## cuprous oxide (Cu2O) (space group Pn-3m), (1 1 1) slab, 9.9 Å thin film
HSE06 results
computed Eg: 1.84 eV
experiment: bulk Cu2O (Pn-3m): band gap = 2.0 eV (0 K)

## Tl2WCl6 (space group Fm-3m)
r²SCAN+SOC results
remark: doubtful
electronic density of states near the Fermi level (within about 0.4 eV): 0.671 states/eV per atom